{"formula": "C49-TiSi2 deposited on Si(110)", "xc": "r2SCAN with HSE06 band edges", "remark": "this method failed a lab check: a barrier's change on adding atoms", "electron barrier [eV]": 0.428, "hole barrier [eV]": 0.691}
{"formula": "MgZn2Te3", "sg": "Cc", "xc": "HSE06", "computed least direct gap [eV]": 2.52}
{"formula": "Fe(110) on CaWO4(001) (scheelite structure)", "xc": "r2SCAN+rVV10", "spacing [Å]": 1.63}
{"formula": "Hf2Ti3BN4", "sg": "C2/m", "case": "(010) surface", "xc": "r²SCAN", "work function [eV]": 2.95}
{"formula": "HfS2 on WSe2", "xc": "HSE06 with r2SCAN's spin-orbit shift", "computed lower sheet's gap [eV]": 1.72, "computed upper sheet's gap [eV]": 2.01}
{"formula": "In0.25Al0.25Ga0.5As/In0.5Al0.5As0.75Sb0.25 on a (001) InP substrate", "xc": "HSE06 with spin–orbit coupling", "electron barrier from the first layer into the second [eV]": 0.211, "hole barrier from the first layer into the second [eV]": -0.132, "computed first layer's gap [eV]": 1.04, "computed second layer's gap [eV]": 1.12}
{"formula": "Mg2InSbO6", "sg": "R3", "xc": "r²SCAN", "bulk modulus [GPa]": 167}
{"formula": "film of cubic GaAs(110) on cubic CaO(100)", "xc": "r2SCAN+rVV10 with HSE06 band edges", "valence offset (film less substrate) [eV]": 1.82, "conduction offset (film less substrate) [eV]": -2.19}
{"formula": "YCu2Ge2", "sg": "I4/mmm", "case": "face: (0 0 1)", "xc": "r²SCAN", "mean surface energy of the equilibrium shape [J/m²]": 1.13, "share of the equilibrium shape on its main form of face [%]": 70, "flatness of the equilibrium shape": 1.37, "elongation of the equilibrium shape": 1, "sphericity of the equilibrium shape": 0.90, "formation energy of a 5 nm particle [eV per atom]": -0.395}
{"formula": "α-W(110) contact to hexagonal BaAgSb(10-10)", "xc": "r2SCAN+rVV10 with HSE06 band edges", "remark": "this method failed a lab check: a barrier's change between two metals on one substrate", "electron barrier [eV]": 0.543, "hole barrier [eV]": -0.188}
{"formula": "V(110) on ThO2(111) (fluorite structure)", "xc": "r2SCAN+rVV10", "remark": "this method failed a lab check: a work of adhesion's change between two substrates", "work of separation [J/m²]": 1.83, "work of adhesion (at most twice the metal's surface energy) [J/m²]": 1.83, "contact angle [degrees]": 112}
{"formula": "Ca2NI", "sg": "P63/mmc", "xc": "r2SCAN+rVV10", "shear modulus [GPa]": 38, "Young's modulus [GPa]": 94}